Simulation summary

## Rb3La2HoTe6 (rubidium lanthanum holmium telluride) in C2/m
r2SCAN+rVV10 results
hole mass (along a): 0.52 m_e
hole mass (along b): 0.52 m_e
hole mass (normal to the ab plane): 2.7 m_e

## C7H3AgN2O6 in P2_1/c
r2SCAN+rVV10 results
hole mass (along a): 3.7 m_e